| compound | space group | functional | result |
|---|---|---|---|
| Ac2Th2O6Te | P4/nmm | r2SCAN | m*_DOS,e 1.07 mₑ; electron effective mass in the lightest direction 0.62 mₑ; splitting between the lowest and next conduction bands at the conduction band minimum 0.05 eV; m*_DOS,h 5.02 mₑ; lowest hole effective mass in any crystal direction 0.44 mₑ; energy separation between the highest and second-highest valence bands at the VBM k-point 0.08 eV |
| V14OsSb | Pm-3m | r2SCAN | ΔEf -0.15 eV per atom |